Calculated properties

compound	symmetry	case	functional	remark	result	measured
tetragonal LaYPd2 intermetallic	No. 123	at the lattice parameters of LaYAg2	DFT (r2SCAN)	-	density of electronic states g(E) within roughly 0.2 eV on either side of the Fermi level 0.765 states/eV per atom; average vF 4.879 10⁵ m/s; direction-averaged Drude plasma frequency 5.094 eV; ħω_p,ab 5.161 eV; Drude plasma frequency for light polarized along c 4.958 eV; ρ × λ (directional average) 11.07 10⁻¹⁶ Ω m²	-
trigonal niobium tungsten titanium carbide (NbWTiC3)	No. 156	at the lattice parameters of NbWSiC3	DFT (r2SCAN)	-	density of electronic states g(E) within roughly 0.2 eV on either side of the Fermi level 0.392 states/eV per atom	-
orthorhombic GeS4Sn	No. 65	-	DFT-LDA	-	density of electronic states g(E) within roughly 0.2 eV on either side of the Fermi level 0.154 states/eV per atom	-
orthorhombic Au2In intermetallic	No. 63	-	PBEsol+SOC	-	density of electronic states g(E) within roughly 0.2 eV on either side of the Fermi level 0.331 states/eV per atom	-
hexagonal gold nickel oxide (AuNiO2)	No. 194	at the lattice parameters of AuRhO2	PBEsol+SOC	-	density of electronic states g(E) within roughly 0.2 eV on either side of the Fermi level 0.557 states/eV per atom; maximum atom-resolved spin moment 0.833 μ_B; maximum absolute local orbital moment 0.080 μ_B	-
orthorhombic SrPdZn2In intermetallic	No. 44	-	OFR2	-	density of electronic states g(E) within roughly 0.2 eV on either side of the Fermi level 0.530 states/eV per atom	-
hexagonal CaMg6La intermetallic	No. 187	-	r2SCAN+SOC	-	density of electronic states g(E) within roughly 0.2 eV on either side of the Fermi level 0.792 states/eV per atom	-
hexagonal Ag5In intermetallic	No. 189	-	DFT (r2SCAN)	-	density of electronic states g(E) within roughly 0.2 eV on either side of the Fermi level 0.259 states/eV per atom; Voigt–Reuss–Hill shear modulus 25.76 GPa; E_Hill 71.01 GPa; C11 136.6 GPa; C12 89.42 GPa; C13 66.44 GPa	-
orthorhombic zirconium titanium oxide (ZrTi2O)	No. 65	-	DFT (PBEsol)	-	density of electronic states g(E) within roughly 0.2 eV on either side of the Fermi level 0.635 states/eV per atom; average vF 2.924 10⁵ m/s; direction-averaged Drude plasma frequency 3.678 eV; ρ × λ (directional average) 13.38 10⁻¹⁶ Ω m²	-
tetragonal YZr2Cu intermetallic	No. 99	-	DFT (r2SCAN)	-	density of electronic states g(E) within roughly 0.2 eV on either side of the Fermi level 0.977 states/eV per atom; average vF 2.418 10⁵ m/s; direction-averaged Drude plasma frequency 3.120 eV; ħω_p,ab 3.537 eV; ρ × λ (directional average) 16.18 10⁻¹⁶ Ω m²; (ρλ)_ab 12.54 10⁻¹⁶ Ω m²	-
tetragonal strontium calcium aluminum nitride (Sr2CaAlN3)	No. 123	-	hybrid DFT (HSE06)	-	density of electronic states g(E) within roughly 0.2 eV on either side of the Fermi level 0.076 states/eV per atom	-
orthorhombic Sc2GaAl intermetallic	No. 51	-	DFT (PBEsol)	-	density of electronic states g(E) within roughly 0.2 eV on either side of the Fermi level 0.432 states/eV per atom; Voigt–Reuss–Hill shear modulus 40.50 GPa; E_Hill 104.3 GPa; VRH Poisson's ratio 0.288; polycrystalline P-wave velocity 5.686 km s⁻¹; isotropic aggregate VS 3.104 km s⁻¹	-
WPt2Cu	P4/mmm	+0.75% biaxial strain in the (100) plane	WC	-	density of electronic states g(E) within roughly 0.2 eV on either side of the Fermi level 0.473 states/eV per atom; average vF 5.427 10⁵ m/s	-
hexagonal Au5In intermetallic	No. 189	-	DFT (r2SCAN)	-	density of electronic states g(E) within roughly 0.2 eV on either side of the Fermi level 0.284 states/eV per atom; Voigt–Reuss–Hill shear modulus 17.38 GPa; E_Hill 50.02 GPa; C11 162.4 GPa; C12 134.3 GPa; C13 120.2 GPa	-
Sc2SiS	R-3m	-	r2SCAN+SOC	-	density of electronic states g(E) within roughly 0.2 eV on either side of the Fermi level 0.264 states/eV per atom; average vF 4.843 10⁵ m/s	-
monoclinic I2SSr4Te	No. 10	-	optB88-vdW	-	density of electronic states g(E) within roughly 0.2 eV on either side of the Fermi level 0.599 states/eV per atom	-
hexagonal Ge2Ir6Si	No. 174	-	SOGGA	-	density of electronic states g(E) within roughly 0.2 eV on either side of the Fermi level 0.961 states/eV per atom	-
B2 CoFe	No. 221	-	DFT (r2SCAN)	-	density of electronic states g(E) within roughly 0.2 eV on either side of the Fermi level 0.339 states/eV per atom; average vF 6.722 10⁵ m/s; spin polarization near the Fermi level -23.88 %; maximum atom-resolved spin moment 3.096 μ_B	ordered moment 3 μB (B2, for Fe, ordered alloy, approximate value, polarised neutron diffraction)
monoclinic molybdenum phosphide (MoP2)	No. 12	-	hybrid DFT (HSE06)	-	density of electronic states g(E) within roughly 0.2 eV on either side of the Fermi level 0.122 states/eV per atom; Voigt–Reuss–Hill shear modulus 137.0 GPa; E_Hill 335.9 GPa; VRH Poisson's ratio 0.226; polycrystalline P-wave velocity 7.948 km s⁻¹; isotropic aggregate VS 4.731 km s⁻¹	-
rhombohedral yttrium platinum telluride (Y2PtTe)	No. 160	-	rev-vdW-DF2	-	density of electronic states g(E) within roughly 0.2 eV on either side of the Fermi level 0.322 states/eV per atom; average vF 3.285 10⁵ m/s	-
L12 Co3Ti	No. 221	biaxial ε∥ = -3.6%, (111) plane	r2SCAN+SOC	doubtful	density of electronic states g(E) within roughly 0.2 eV on either side of the Fermi level 0.811 states/eV per atom; maximum atom-resolved spin moment 1.211 μ_B; maximum absolute local orbital moment 0.048 μ_B	-
orthorhombic AgRuGa intermetallic	No. 47	-	hybrid DFT (HSE06)	-	density of electronic states g(E) within roughly 0.2 eV on either side of the Fermi level 0.337 states/eV per atom; Voigt–Reuss–Hill shear modulus 51.48 GPa; E_Hill 135.4 GPa; VRH Poisson's ratio 0.315; polycrystalline P-wave velocity 4.736 km s⁻¹; isotropic aggregate VS 2.463 km s⁻¹	-
rhombohedral WCu5 intermetallic	No. 155	at the lattice parameters of WPt5	DFT-LDA	doubtful: the cells may be in different spin or electronic states, so their differences needn't come from the stated change	density of electronic states g(E) within roughly 0.2 eV on either side of the Fermi level 0.960 states/eV per atom	-
orthorhombic La2ScSn2 intermetallic	No. 71	at the lattice parameters of La2ScGe2	DFT (PBEsol)	-	density of electronic states g(E) within roughly 0.2 eV on either side of the Fermi level 0.956 states/eV per atom; direction-averaged Drude plasma frequency 2.676 eV; ρ × λ (directional average) 20.88 10⁻¹⁶ Ω m²	-